Calculated properties

Within r2SCAN, silver substituting for cobalt at the coincidence interface between Si-terminated CoSi₂(111) and β-Si₃N₄(0001) (one solute atom per 0.49 nm², matched at 4:1 surface cells, rotated by 0°, Si3N4 strained by -1.2% and -1.2%) (remark: not checked against measurements; an idealized interface, with no sites tried inside the Si3N4; depends on the coverage, as the cell is narrow; the fracture surfaces are metastable) is found to have a free-surface segregation energy from a substitutional site in bulk CoSi2 (negative if bound) (solute on the CoSi2 fracture surface) of -1.44 eV.